Simulation summary

uncharged 180° wall between polar domains in SnS-structured monolayer SiS, domain period of 6 cells (two walls), walls started on rows of upper-side metal atoms by r2SCAN+rVV10 (remark: not checked against measurements; the wall may be at a saddle, and functionals differ widely) -> wall energy (negative if stripes are preferred) 331.91 meV/Å, peak polar displacement between the walls as a share of the uniform layer's 1.06
Mo(C6H6)2/SiH3N(CH3)2 process 5 Mo(C6H6)2 (gas) + 3 SiH3N(CH3)2 (gas) -> Mo5Si3 (solid) + 10 C6H6 (gas) + 3 CH3NCH2 (gas) + 6 H2 (gas) by optB88-vdW//rev-vdW-DF2 (remark: this method missed its lab check, putting depositions too far uphill) -> electronic reaction energy -6.46 eV, reaction free energy with each gas at 1 bar (200 °C) -14.38 eV, reaction free energy with each gas at 1 bar (300 °C) -15.89 eV, reaction free energy with each gas at 1 bar (400 °C) -17.40 eV
amorphous In-Ga-Zn oxide (In:Ga:Zn = 1:1:2), Zn atom (bonded to 4 O; 3.72 Å from the defect) at an O vacancy (charge +2; the missing O was bonded to 1 Ga and 3 Zn; nearest metals Zn at 2.2 Å, Zn at 2.3 Å, Zn at 2.3 Å, Ga at 2.7 Å and Zn at 3.2 Å) by r²SCAN (remark: such values missed their lab check; a learned potential made the glass) -> quadrupole coupling C_Q of ⁶⁷Zn 12.3 MHz, field-gradient asymmetry η 0.69
reaction of BCl2CH3 with HCl to form BCl3 and CH4 in the gas phase by PW6B95-D3(BJ)//ωB97X-D3(BJ) -> reaction enthalpy at 298 K -64.6 kJ/mol